r2SCAN+rVV10 predicts that the YCuS₂(001)/GaAs(111)B interface, fit 2 has a work of separation W_sep of 0.497 J/m2, a d_min (film–substrate) of 2.22 Å and an interface dipole potential of 0.303 eV.